- ScAl [Pm-3m, cubic], vacancy-mediated Ga diffusion, on the Al sublattice, in a pair with one Al vacancy: r²SCAN (remark: not checked against measurements; the whole cell distorts, so it may depend on the cell's size; an upper bound; activation energies built on it missed their lab check) migration energy for three-dimensional diffusion 2.77 eV, energy of the highest solute–vacancy exchange transition state above the lowest-energy solute–vacancy pair 2.40 eV
- YAG (Y3Al5O12), Pd substitutional on Al (PdAl), Wyckoff site 16a, coordination number 6 with O ligands, mean distance 1.92 Å, optimal growth conditions for this dopant, elemental-referenced chemical potentials -0.11 eV (Pd) and -6.85 eV (Al): r2SCAN with HSE06 band edges (remark: the defect may not keep this charge in a larger cell; not checked against measurements) formation energy at the VBM for charge state +2 -1.18 eV
- B diffusion along the Σ11 [1-10] symmetric tilt boundary with a (113) boundary plane in fcc Ir: r²SCAN (remark: this method missed its lab check) ΔE for moving the solute from its most stable bulk Ir site to the segregation site (negative = downhill) -1.12 eV
- Pt2Si [I4/mmm], free-standing 0.77 nm diameter [001] nanowire, 18 atoms per repeat, as Pt12Si6: PBEsol + non-self-consistent spin-orbit coupling on rescaled r2SCAN geometries (remark: run without spin, though it may be magnetic) N(E_F) 0.579 states/(eV atom)
- the aqueous cleavage of the Ge-Ge bond of Ge(GeH3)(OH)2-GeH3 (a cluster model of germanium) by OH⁻, 4 further explicit waters, etchant at 1 mol/L, associative path: ωB97M-V/SMD//B3LYP-D4 (remark: this method missed its lab check) free energy of the product complex with respect to the isolated reactants at 25 °C -1.0 kJ mol⁻¹
- a-InGaZnO (In:Ga:Zn = 4:1:1), 12 Zn atoms, sample 5, generated by quenching, no defect introduced: r2SCAN with semicore states (remark: such values missed their lab check; a learned potential made the glass) mean absolute ⁶⁷Zn quadrupolar coupling constant C_Q over all sites 17.7 MHz, mean absolute ⁶⁷Zn quadrupolar coupling constant C_Q over the 6 sites coordinated by 4 O atoms 19.6 MHz, mean absolute ⁶⁷Zn quadrupolar coupling constant C_Q over the 6 sites coordinated by 5 O atoms 15.8 MHz
- the reaction Ti(cyclo[CCHCHCHCH])(CH3)2(Cp)* → Ti(CH3)2(Cp)* + cyclo[CCHCHCHCH]* on Si-terminated C49-TiSi2(021) (axes a < c < b): rev-vdW-DF2 (remark: this method puts whole depositions too far uphill) energy of reaction with all species adsorbed separately -0.13 eV
- hydroxylated β-Ga2O3(010), with 5.8 terminal OH and 5.8 bridging OH per nm², Ga atom (in C4H10Ga; bonded to 2 C, and to 2 O of the surface) of the adsorbed product of the step O-H* + GaEt3 → O-GaEt2* + C2H6, coverage 0.73 per nm²: r2SCAN ΔSCF on r2SCAN+rVV10 geometries (remark: its lab check passed, but had no case like this; its calibration, in a metal, may not carry over; the product may have lower forms) Ga 2p3/2 core-level binding energy (CLBE, from the surface's pre-adsorption vacuum level, aligned to one measured peak) 1122.01 eV
- F diffusion along the coincidence interface of Ru(0001) with Si-terminated 3C-SiC(111), near-coincidence 4:3 cell, rotated through 30°, SiC layer under 1.4% and 1.4% in-plane strain: r²SCAN (remark: this method missed its lab check; an idealized interface; not relaxed in its magnetic state) ΔE for moving the solute from its most stable bulk Ru site to the segregation site (negative = downhill) -3.04 eV
- a-InGaZnO (In:Ga:Zn = 4:2:3), Ga atom (bonded to 4 O; to 5 O without the defect; 3.14 Å from the defect) at interstitial H (charge -1; as H on metal; nearest metals Zn at 1.6 Å, In at 2.0 Å, Zn at 2.7 Å, Zn at 2.8 Å and Zn at 3.1 Å): HSE06 on r2SCAN geometries (remark: such values missed their lab check; a learned potential made the glass; usually not the lowest form at this charge; includes a lasting rearrangement of the glass) gallium-71 quadrupolar coupling C_Q 21.5 MHz
- overall reaction PtF6(g) + 3 N2H4(g) → Pt(s) + 3 NHNH(g) + 6 HF(g): r2SCAN+rVV10//rev-vdW-DF2 (remark: this method missed its lab check, putting depositions too far uphill) reaction energy without zero-point or thermal corrections -4.19 eV, reaction Gibbs energy at 200 °C with all gaseous species at partial pressures of 1 bar -8.01 eV, reaction Gibbs energy at 300 °C with all gaseous species at partial pressures of 1 bar -8.71 eV, reaction Gibbs energy at 400 °C with all gaseous species at partial pressures of 1 bar -9.41 eV
- C diffusion along the coincidence interface of Ir(111) with TiN(001), matched at 16:11 surface cells, rotated by 4.3°, TiN strained by 3.6% and 0.3%: r²SCAN (remark: this method missed its lab check; an idealized interface) diffusion activation energy along [-101], including any defect formation 2.21 eV, diffusion activation energy along [1-21], including any defect formation 2.21 eV, minimum activation energy over directions, referenced to bulk diffusion 0.66 eV, ΔQ + E_seg for the direction of lowest activation energy, with ΔQ = Q_gb − Q_bulk -1.71 eV
- 3R-MoS2 [R3m, rhombohedral], Be substitutional on Mo (BeMo): r2SCAN+rVV10 (remark: this charge state isn't settled) beryllium Bader net charge at a total defect charge of -1 1.67 e, beryllium Bader net charge at a total defect charge of -2 1.67 e, beryllium Bader net charge at a total defect charge of -3 1.67 e
- Ge(110), with one H on each top Ge atom, etch step (*Ge)(*GeH)GeCl2 + HCl(g) → (*Ge)GeCl3 + *GeH2 (HCl breaking the Ge-Ge chain bond; once the site has reacted with 1 HCl), 1.36 nm² cell: HSE06-D3(BJ)//r2SCAN+rVV10 (remark: its k-points omit Γ, so the gap may be too wide; other bonds change too; the saddle covers only a later part of the step) calculated E_gap (thin slab, incl. surface states, TS) 0.84 eV
- gaseous GaH2Cl, name: chlorodihydridogallium: binary-encounter-Bethe (BEB) theory on G0W0 levels//ωB97X-D3(BJ) (remark: this method missed its lab check) peak electron-impact total ionization cross section (TICS) 7.29 Å²
- polar o-Hf0.5Zr0.5O2 with 12.5% of the cations replaced by Ga and 3.12% of the O sites left vacant as compensation, film orientation (111), biaxial strain +2%, one Hf14Zr14Ga4O62 SQS, switching path: uniform, via Pbcm, oxygen through the cation planes: r2SCAN+rVV10 (remark: this method missed its lab check; the polar phase is strongly distorted; includes an atom's hop to another site; real films switch at far lower fields) theoretical intrinsic coercivity from the steepest slope of the polarization-reversal path, forward 13.3 MV/cm, E_c (intrinsic, max. path slope, backward) 11.2 MV/cm